Calculated properties

Within PET-MAD-S 1.6 (machine-learned potential), ZrNb2C2 (No. 71) is found to have a lowest optical phonon at the zone centre (negative if imaginary) of 168.3 cm⁻¹.